First-principles data

At the HSE06 hybrid DFT level, a Ge_Al center in ordered In₀.₁₂₅Al₀.₈₇₅N (space group Cm) (ordered alloy, Wyckoff position 4b, coordinated by 4 N at an average distance of 1.89 Å) shows a Ge–N nearest-neighbour bond length for charge +1 of 1.84 Å and a magnitude of the Ge displacement from its lattice site for defect charge +1 of 0.00 Å. According to DD-RSH-CAM, a Ge_C center in silicon carbodiimide nitride (space group Aea2) (remark: this charge state isn't settled) has a Ge–N nearest-neighbour bond length for charge -1 of 1.70 Å, a magnitude of the Ge displacement from its lattice site for defect charge -1 of 0.61 Å, a Ge–N nearest-neighbour bond length for charge -2 of 1.77 Å, a magnitude of the Ge displacement from its lattice site for defect charge -2 of 1.32 Å, a Ge–N nearest-neighbour bond length for charge -4 of 1.77 Å and a magnitude of the Ge displacement from its lattice site for defect charge -4 of 1.36 Å. At the r2SCAN meta-GGA level, a Ge_Al center in ordered Sc₀.₁₂₅Al₀.₈₇₅N (space group Cm) (ordered-alloy cell, site 2a, N coordination number 4, mean interatomic distance to these N atoms 1.91 Å) (remark: this charge state isn't settled) shows a Ge–N nearest-neighbour bond length for charge 0 of 1.92 Å, a magnitude of the Ge displacement from its lattice site for defect charge 0 of 0.07 Å, a Ge–N nearest-neighbour bond length for charge -1 of 1.99 Å, a magnitude of the Ge displacement from its lattice site for defect charge -1 of 0.24 Å, a Ge–N nearest-neighbour bond length for charge -2 of 2.12 Å and a magnitude of the Ge displacement from its lattice site for defect charge -2 of 0.30 Å.